Simulation summary

Within SCAN, rhombohedral Ge2Si2C [No. 160] (biaxially strained by +2.4% in the (0001) plane) is found to have an electronic DOS in a window of about ±0.2 eV centered on the Fermi energy of 0.096 states/eV per atom.
Within r2SCAN+rVV10, TaMoCSe2 [P3m1] is found to have an electronic DOS in a window of about ±0.2 eV centered on the Fermi energy of 0.404 states/eV per atom.
tetragonal Zn2MgSbS4 [No. 121] was studied in DFT-LDA, where its electronic DOS in a window of about ±0.2 eV centered on the Fermi energy equals 0.735 states/eV per atom.
orthorhombic Nb2TaC2 [No. 71] (constrained to the ZrNb2C2 lattice) was studied in HISS+SOC, where its electronic DOS in a window of about ±0.2 eV centered on the Fermi energy equals 0.275 states/eV per atom.
Within GGA-PBEsol, orthorhombic V3Ti [No. 63] is found to have an electronic DOS in a window of about ±0.2 eV centered on the Fermi energy of 1.693 states/eV per atom.
Within PBEsol+SOC, trigonal VMoCr2N4 [No. 156] is found to have an electronic DOS in a window of about ±0.2 eV centered on the Fermi energy of 0.558 states/eV per atom.
monoclinic Si3C2 [No. 8] was studied in r2SCAN+D4, where its electronic DOS in a window of about ±0.2 eV centered on the Fermi energy equals 0.133 states/eV per atom.
orthorhombic NiCo3Rh2Ti2 [No. 69] (+1.2% [001] uniaxial strain) was studied in WC, where its electronic DOS in a window of about ±0.2 eV centered on the Fermi energy equals 1.148 states/eV per atom.
Within GGA-PBEsol, tetragonal Fe4Nb [No. 139] is found to have an electronic DOS in a window of about ±0.2 eV centered on the Fermi energy of 0.740 states/eV per atom, a spin polarization ratio near the Fermi energy of 27.31 %, a polycrystalline shear modulus in the Voigt-Reuss-Hill approximation of 73.14 GPa, a Young's modulus (Voigt–Reuss–Hill average) of 196.6 GPa, a C11 of 269.7 GPa and a C12 of 164.9 GPa.
hexagonal ZnMo4C2P [No. 187] (constrained to the Nb4ZnC2P lattice) was studied in r2SCAN meta-GGA, where its electronic DOS in a window of about ±0.2 eV centered on the Fermi energy equals 0.494 states/eV per atom.
Within r2SCAN meta-GGA, trigonal Sn3SSe3Te2 [No. 156] is found to have an electronic DOS in a window of about ±0.2 eV centered on the Fermi energy of 0.171 states/eV per atom.
trigonal Ir2LaSrP2 [No. 164] was studied in r2SCAN meta-GGA, where its electronic DOS in a window of about ±0.2 eV centered on the Fermi energy equals 0.743 states/eV per atom.